| crystal | space group | system | functional | remark | density of states within about 0.2 eV of the Fermi level [states/eV per atom] |
|---|---|---|---|---|---|
| As5 B1 Ga3 In1 | R3m | external pressure of 6 GPa | PBEsol | doubtful: the average over energy may be far from the value at the Fermi level itself, and can even change the other way | 0.038 |